crystal  symmetry  system  functional  remark  H − H_B1 [meV/atom]
GeSe  P63mc  at 2 GPa  DFT-r2SCAN  -  189.0
WC-type vanadium(III) nitride  P-6m2  external pressure of 9 GPa  DFT-r2SCAN  doubtful: it includes the strain energy of another functional's geometry  -229.4
LaAs (lanthanum monoarsenide)  F-43m  external pressure of 1 GPa  MACE-MPA-0 (machine-learned potential)  -  562.0
GeS (germanium(II) sulfide)  P6_3mc  external pressure of 2 GPa  DFT-r2SCAN  -  190.5